Computed values

With DFT (PBEsol), we obtain for MgAuCu2 in #139 a mean density of states in a window of roughly ±0.2 eV centred on E_F of 0.294 states/eV per atom and a mean carrier speed at the Fermi energy of 10.87 10⁵ m/s.

Calculations on HfIrCoIn in #216 with PBEsol+DMFT yield a largest paramagnetic-state d-shell local moment at long times of 0.787 Bohr magnetons and a largest unscreened (instantaneous) d-shell local moment of 1.543 Bohr magnetons.

With EAM (force field), we obtain for the (10-10) face of MoPd5 in #189 (4.1 Å film) an E_surf of 1.66 J m⁻².

With DFT (r2SCAN), we obtain for Mg substituting for As (next to 3 Pd and 6 Y) in YPdAs in P31m (1 in 9) a lattice parameter a of 7.109 Å, a lattice constant c of 4.028 Å, a ⟨d⟩ from the doped site to its 9 NNs of 2.895 Å and a change in cell volume per atom of 1.467 %.